DFT results

When a Si vacancy near the SiO$_2$/relaxed Si$_{0.25}$Ge$_{0.75}$(001) interface (depth in Si$_{0.25}$Ge$_{0.75}$ = 8.0 Å relative to interface 1, first-shell neighbours 3×Ge, 1×Si) is calculated with r²SCAN (remark: one site in one model; includes a wider rearrangement of the stack; not converged with the cell's size; the same calculation in HSE06 missed its lab check), the (0/-1) charge transition level above the VBM of Si$_{0.25}$Ge$_{0.75}$ is 0.00 eV and the (-1/-2) charge transition level above the VBM of Si$_{0.25}$Ge$_{0.75}$ is 0.19 eV.